[r2SCAN+rVV10] Sr2PdSb2 (space group C2/m): N(E_F) = 0.32 per eV per atom
[r2SCAN] Mg2Ir3PtSn4 (space group P-4m2): per-atom electron population of the occupied Pt(5d) states = 9.1, Pt 5d-band center vs. E_F (occupied states) = -3.73 eV, per-atom electron population of the occupied Ir(5d) states = 8.3, Ir 5d-band center vs. E_F (occupied states) = -2.85 eV, per-atom electron population of the occupied Sn(5s) states = 1.4, Sn 5s-band center vs. E_F (occupied states) = -8.41 eV